First-principles data

| Compound | Symmetry | Functional | Remark | Mixing enthalpy (reference states: C and Ge, both in space group Fd-3m) [meV/atom] |
|---|---|---|---|---|
| GeC3 | P-4m2 | GFN1-xTB (tight binding) | doubtful: the cell and its end members may not have kept one structure | 1199 |
| Ge5C3 | P-43m | LAK | doubtful: it includes the strain energy of another functional's geometry | 612.2 |
| GeC7 | P-43m | AM05 | - | 733.8 |